Calculated properties

[HLE17] Au3Cu7 in P-1: DOS near E_F (about ±0.4 eV) = 0.240 states/eV per atom
[N12-SX] Hf4Se5Te3 in Pm: calculated direct band gap = 0.583 eV